Computed values

According to r2SCAN, tetragonal nickel cobalt sulfide (I41/amd) has a cell length a of 6.572 angstrom and a cell length c of 9.298 angstrom. According to r2SCAN, N substituting for O in BaSrCa2Sb2O (I4mm) (1 in 5) has a cell length a of 4.846 angstrom, a cell length c of 17.49 angstrom, an average distance from the dopant site to its 5 nearest neighbors of 2.442 angstrom and a volume change per atom of 0.317 %. At the r2SCAN level, cubic Cu4PtTi (F-43m) shows a cell length a of 6.721 angstrom. At the HSE06 level, GaAlNP (Pmc21) shows a cell length a of 3.512 angstrom, a length of lattice vector b of 6.049 angstrom, a cell length c of 5.681 angstrom, a mass per unit volume of 3.899 g/cm³, a nearest-neighbor distance averaged over all atoms of 2.040 angstrom and a shortest interatomic contact of 1.897 angstrom. According to r2SCAN, Ti replacing Sc (Ti(Sc)) (site 3 of 5) in rhombohedral GaInN7Sc5 (R3m) (6.67% Ti) has a cell length a of 3.172 angstrom, a cell length c of 54.13 angstrom, an average distance from the dopant site to its 6 nearest neighbors of 2.165 angstrom and a volume change per atom of -1.043 %. At the r2SCAN level, Ti replacing Al (Ti(Al)) in cubic Al2Pd (Fm-3m) (1 in 32) shows a cell length a of 5.908 angstrom, an average distance from the dopant site to its 4 nearest neighbors of 2.547 angstrom and a volume change per atom of 0.312 %. At the r2SCAN level, monoclinic Bi3GaIn2 (P2/m) shows a cell length a of 3.472 angstrom, a length of lattice vector b of 4.809 angstrom, a cell length c of 3.428 angstrom, a mass per unit volume of 8.960 g/cm³, a nearest-neighbor distance averaged over all atoms of 3.402 angstrom and an In–neighbour distance averaged over the 12 closest atoms of 3.444 angstrom. At the r2SCAN level, Si replacing P (Si(P)) in orthorhombic AsB5N3P (Imm2) (1 in 5) shows a cell length a of 2.846 angstrom, a length of lattice vector b of 2.868 angstrom, a cell length c of 20.40 angstrom, an average distance from the dopant site to its 4 nearest neighbors of 1.915 angstrom and a volume change per atom of 0.007 %. According to r2SCAN, tetragonal MnNb4Ta3 (P4/mmm) has a cell length a of 3.221 angstrom, a cell length c of 13.17 angstrom, a mass per unit volume of 11.78 g/cm³, a nearest-neighbor distance averaged over all atoms of 2.786 angstrom and a shortest interatomic contact of 2.716 angstrom. At the r2SCAN level, tetragonal CoSc2Si2 (P4/mbm) shows a cell length a of 6.138 angstrom and a cell length c of 4.183 angstrom. According to r2SCAN, Pb replacing Ag (Pb(Ag)) in tetragonal Ag2GaGeSr (I4mm) (1 in 10) has a cell length a of 4.507 angstrom, a cell length c of 10.86 angstrom, an average distance from the dopant site to its 4 nearest neighbors of 2.822 angstrom and a volume change per atom of 2.177 %. At the HSE06 level, Co replacing Ti (Co(Ti)) in ilmenite-type magnesium titanate (1 in 8) shows a cell length a of 5.038 angstrom, a cell length c of 13.86 angstrom, an average distance from the dopant site to its 6 nearest neighbors of 1.976 angstrom and a volume change per atom of -0.235 %. According to r2SCAN, monoclinic Ge2Si (Cm) has a cell length a of 6.811 angstrom, a length of lattice vector b of 11.80 angstrom and a cell length c of 6.500 angstrom. At the r2SCAN level, monoclinic S4Sn3Te4Ti (Cm) shows a cell length a of 13.41 angstrom, a length of lattice vector b of 7.828 angstrom and a cell length c of 7.711 angstrom. According to r2SCAN, Pd replacing Cu (Pd(Cu)) in tetragonal CuMo4NbPt2 (P-4m2) (1 in 4) has a cell length a of 4.952 angstrom, a cell length c of 5.039 angstrom, an average distance from the dopant site to its 14 nearest neighbors of 2.892 angstrom and a volume change per atom of 0.549 %. According to r2SCAN, Mg replacing Hf (Mg(Hf)) in c-hafnium(IV) nitride (1 in 24) has a cell length a of 6.704 angstrom, an average distance from the dopant site to its 8 nearest neighbors of 2.370 angstrom and a volume change per atom of -0.091 %. According to r2SCAN, Pb replacing Ag (Pb(Ag)) in tetragonal AgIrSc2 (P4/mmm) (1 in 8) has a cell length a of 4.740 angstrom, a cell length c of 3.237 angstrom, an average distance from the dopant site to its 14 nearest neighbors of 3.103 angstrom and a volume change per atom of 1.336 %. At the r2SCAN level, rhombohedral AlCZr2 (R-3m) shows a cell length a of 3.316 angstrom, a cell length c of 21.79 angstrom, a mass per unit volume of 5.315 g/cm³, a nearest-neighbor distance averaged over all atoms of 2.483 angstrom and a shortest interatomic contact of 2.298 angstrom. Experiment gives AlCZr2 (P63/mmc) a density of 5.3 g/cm³ (theoretical density from lattice parameters). At the HSE06 level, Te replacing S (Te(S)) in wurtzite zinc sulfide (P63mc) (12.5% Te) shows a cell length a of 3.898 angstrom, a cell length c of 6.386 angstrom, an average distance from the dopant site to its 4 nearest neighbors of 2.563 angstrom and a volume change per atom of 5.145 %. According to PBEsol, tetragonal Ni4Pd4Pt (I4/mmm) has a cell length a of 7.984 angstrom, a cell length c of 3.650 angstrom, a mass per unit volume of 12.21 g/cm³, a nearest-neighbor distance averaged over all atoms of 2.596 angstrom and a shortest interatomic contact of 2.595 angstrom. According to r2SCAN, P replacing Ge (P(Ge)) (next to 4 Sn) in orthorhombic ordered Si0.5Ge0.2Sn0.3 (Imm2) (1 in 6) has a cell length a of 4.118 angstrom, a length of lattice vector b of 4.111 angstrom, a cell length c of 29.07 angstrom, an average distance from the dopant site to its 4 nearest neighbors of 2.591 angstrom and a volume change per atom of -0.559 %. At the r²SCAN+rVV10 level, hexagonal SeSnTeZn (P63mc) shows a cell length a of 4.061 angstrom, a cell length c of 16.65 angstrom, a mass per unit volume of 5.455 g/cm³, a nearest-neighbor distance averaged over all atoms of 2.628 angstrom and a mean spacing of neighbouring layers of 8.325 angstrom. At the r2SCAN level, As replacing Se (As(Se)) in tetragonal palladium(II) selenide (P42/mmc) (6.25% As) shows a cell length a of 3.646 angstrom, a cell length c of 6.550 angstrom, an average distance from the dopant site to its 4 nearest neighbors of 2.396 angstrom and a volume change per atom of -0.481 %. At the r2SCAN level, Cl replacing Se (Cl(Se)) (site 2 of 3) in a sheet of ordered MoS0.5Se1.5 (1 in 18) shows a cell length a of 3.291 angstrom, a length of lattice vector b of 5.701 angstrom, a vertical distance between the top and bottom atoms of 3.355 angstrom, an average distance from the dopant site to its 3 nearest neighbors of 2.484 angstrom and a relative change in area per atom of 0.486 %.